DFT results

Compound & System & Functional & Remark & Al segregation energy with respect to the middle of the slab (negative values favor segregation) [eV per Al] \\
\hline
Pca2_1 ZrO$_{2}$ (111) slab in vacuum (6 cation layers) & polar axis c, with 1 × (OH⁻ added on the positive face and H⁺ added on the negative face), doped with 1 Al for Zr and 1 interstitial H per 46 Å² cell, dopants in the outermost cation layer at the polarization's positive face & PBEsol on r2SCAN+rVV10 geometries & the same calculation in r2SCAN+rVV10 missed its lab check & -1.155 \\
a free-standing (0001) film of 6 cation layers cut from hexagonal (P-3m1) La2O3 & indexed on a 3.9 × 3.9 × 6.1 Å cell, 2×2 cell, bare, doped with 1 Al for La per 53 Å² cell, dopants in the second cation layer & r2SCAN+rVV10 & this method missed its lab check & -0.226 \\